Simulation summary

## Ag7Al3 (P-1), (100) surface, 7.8 Å film
DFT (r2SCAN) results
remark: doubtful
density of electronic states g(E) within roughly 0.2 eV on either side of the Fermi level: 0.259 states/eV per atom

## Au3 Co2 Hf3 (P-62m)
DFT (r2SCAN) results
density of electronic states g(E) within roughly 0.2 eV on either side of the Fermi level: 0.544 states/eV per atom

## HfTiN2 (C2/m), (100) surface, 9.3 Å film
DFT (r2SCAN) results
density of electronic states g(E) within roughly 0.2 eV on either side of the Fermi level: 0.394 states/eV per atom

## Ge2 La1 Ni2 Ti1 (P-3m1), (11-20)-oriented surface, thickness t = 4.1 Å
DFT-PBEsol results
density of electronic states g(E) within roughly 0.2 eV on either side of the Fermi level: 0.991 states/eV per atom

## Ta2CrSe6 (C2/m)
hybrid DFT (HSE06) results
density of electronic states g(E) within roughly 0.2 eV on either side of the Fermi level: 0.222 states/eV per atom
degree of spin polarisation around E_F: -45.06 %
maximum spin magnetic moment on a single atom: 3.034 μB

## Bi1 Ca2 Pd2 (C2/c), (100)-oriented surface, thickness t = 19.4 Å
DFT (r2SCAN) results
density of electronic states g(E) within roughly 0.2 eV on either side of the Fermi level: 0.301 states/eV per atom

## Ga1 Rh1 Y1 (Pnma), (010)-oriented surface, thickness t = 6.4 Å
HISS results
density of electronic states g(E) within roughly 0.2 eV on either side of the Fermi level: 0.318 states/eV per atom

## Bi1 F2 Sr2 (I4/mmm), (101)-oriented surface, thickness t = 3.9 Å
hybrid DFT (HSE06) results
density of electronic states g(E) within roughly 0.2 eV on either side of the Fermi level: 0.350 states/eV per atom

## TiRu2Si (Fm-3m), (110) surface, 14.7 Å film
optB88-vdW results
density of electronic states g(E) within roughly 0.2 eV on either side of the Fermi level: 0.297 states/eV per atom

## Au6 Cr1 Pd2 (C2/m)
r²SCAN+rVV10 results
remark: not the ground state
density of electronic states g(E) within roughly 0.2 eV on either side of the Fermi level: 0.395 states/eV per atom
degree of spin polarisation around E_F: 24.77 %
maximum spin magnetic moment on a single atom: 3.824 μB

## Au3In (Pmmn)
OFR2 results
density of electronic states g(E) within roughly 0.2 eV on either side of the Fermi level: 0.308 states/eV per atom

## Al1 N2 Si1 Ti4 (P-6m2), (11-20)-oriented surface, thickness t = 5.9 Å
hybrid DFT (HSE06) results
density of electronic states g(E) within roughly 0.2 eV on either side of the Fermi level: 0.371 states/eV per atom

## Ni1 Ti3 (Cmcm), (001)-oriented surface, thickness t = 8.2 Å
DFT (r2SCAN) results
density of electronic states g(E) within roughly 0.2 eV on either side of the Fermi level: 1.361 states/eV per atom

## Ag2 Ga1 In1 Y4 (R-3m)
HSE12 results
density of electronic states g(E) within roughly 0.2 eV on either side of the Fermi level: 0.430 states/eV per atom

## Sc2NS (P63/mmc), (11-20) surface, 6.6 Å film
DFT-PBEsol results
density of electronic states g(E) within roughly 0.2 eV on either side of the Fermi level: 0.530 states/eV per atom

## C4 Fe1 Sc3 (Immm)
DFT-PBEsol results
density of electronic states g(E) within roughly 0.2 eV on either side of the Fermi level: 0.372 states/eV per atom
degree of spin polarisation around E_F: -7.76 %
maximum spin magnetic moment on a single atom: 0.630 μB